{"formula": "Pd₂Pb", "sg": "P6₃/mmc", "xc": "r2SCAN", "volume [Å³ per atom]": 18.0}